Computed values

[HSE06] cadmium zinc sulfide CdZnS₂ (Pmc2₁), (010) slab, 13.8 Å thick film: IP = 6.48 eV